{"formula": "LaTa7O19", "sg": "P-6c2", "case": "electrons", "xc": "r2SCAN + SOC", "Seebeck coefficient at 600 K and a carrier concentration of 1e+18 cm⁻³ [μV K⁻¹]": -682, "Seebeck coefficient at 600 K and a carrier concentration of 1e+19 cm⁻³ [μV K⁻¹]": -484, "Seebeck coefficient at 600 K and a carrier concentration of 1e+20 cm⁻³ [μV K⁻¹]": -288, "Seebeck coefficient at 600 K and a carrier concentration of 1e+21 cm⁻³ [μV K⁻¹]": -108}